DFT results

We ran HSE06 on AuCo₄GaS₈ (F4̄3m) (at 4 gigapascals) and found that its calculated E_gap is 1.60 eV.
When ScYLu2O6 (R32) is calculated with MACE-MPA-0 (machine-learned potential), the lowest optical phonon frequency at Γ (imaginary shown as negative) is -226.5 cm⁻¹.
When MoWAl (I4mm) is calculated with PET-OMat-S (machine-learned potential), the K_0 is 191 GPa.
When AgAuCuSn (P3m1) ((0001) biaxial strain, ε_∥ = -3%, ε_⊥ = 0) is calculated with PET-OMAD-S (machine-learned potential), the ΔE vs. the undeformed cell is 22.92 meV per atom and the ⟨σ_∥⟩ (tension positive) is -6.925 GPa.
We ran PET-OMat-S (machine-learned potential) on CaF2-type PtAl₂ and found that its polycrystalline longitudinal sound velocity is 4.506 km s⁻¹, its speed of sound (shear waves, polycrystal) is 1.600 km s⁻¹ and its elastic Debye temperature θ_D is 208.0 K.
When YSc₂InN₄ (Cm) ([100] axis strained by +1.5%, remaining dimensions unchanged) is calculated with PBEsol, the calculated E_gap is 0.64 eV.
When IrPt₃Ge₂Si₂ (Pm) is calculated with PBE, the enthalpy of formation is -0.57 eV per atom.
When NbW₂MoS₈ (P3m1) (+0.8% (0001) biaxial strain) is calculated with PBE+D3(BJ), the strain perpendicular to the (0001) plane is -0.231 %.
We ran PBE on In₃Ga₂AlN₆ (Cm) ([001] axis strained uniaxially by -1%) and found that its volume is 13.6 Å³ per atom.
We ran PBE on In₃GaAl₂N₆ (P3m1) ([0001] axis strained uniaxially by -3%) and found that its calculated E_gap is 0.43 eV.
We ran PBEsol+D3(BJ) on ordered CdTe₀.₅Se₀.₅ (P4̄m2) (-4.5% (001) biaxial strain) and found that its lowest optical phonon frequency at Γ (imaginary shown as negative) is 19.89 cm⁻¹.
When Ag4CuNiSn2 (P-4m2) is calculated with LDA, the DOS at the Fermi level is 0.373 states/eV per atom.